First-principles data

With DD-PBE0 on HSE06 geometries, we obtain for the point defect Cu_i in c-elemental silicon (charge 0, spin 1/2, about Td symmetry, nucleus: Si with 4 Si at 2.35 to 2.36 Å, 9.73 Å from the atom with the most spin, mean of 12 alike) (remark: probably depends on the cell's size; the isotropic part lacks core polarization) an A_iso(²⁹Si) of -3.41 MHz and an A_dip(²⁹Si) (A∥ = A_iso + 2A_dip) of -0.29 MHz.